DFT results

compound, method, d(Pt–H) of the new bond in the first product [angstrom], BO_Mayer(Pt–H) of the new bond in product 1, Hirshfeld partial charge on the Pt atom of the first product [e], length of the new aluminum–carbon bond in the second reaction product [angstrom], second-product Mayer bond order for the newly created Al–C bond, Hirshfeld atomic charge of Al in the second reaction product [e]
gas-phase formation of PtH(CH2CHCH2) and AlH2(CH2CHCH2) from Pt(CH2CHCH2)2 and AlH3 via ligand exchange, ωB97X-D3(BJ), 1.61, 0.93, 0.15, 2.01, 1.56, 0.39